DFT results

Ni4Cu3In3 (space group P2/m, #10) | MS1 (remark: doubtful: the cell isn't fully relaxed) | enthalpy of formation 0.07 eV per atom
Cs4BeAsP (space group R3m, #160) | rSCAN | enthalpy of formation -0.49 eV per atom
MnGeO4 (space group C2/m) | r2SCAN+rVV10 | enthalpy of formation -1.85 eV per atom
C4H6Cl10Si4 (space group P-1) | PET-MAD-S 1.6+D3(BJ) (machine-learned potential) | enthalpy of formation -0.88 eV per atom
VCrIr6 (space group P4/mmm) | r2SCAN | enthalpy of formation -0.38 eV per atom
BeHg3S4 (space group P-43m, #215) | PBEsol | enthalpy of formation -0.36 eV per atom
Cu4NiAl5 (space group P4/mmm, #123) | PBEsol | enthalpy of formation -0.28 eV per atom
TiCo4Ga3 (space group Pmmm, #47) | PBEsol | enthalpy of formation -0.41 eV per atom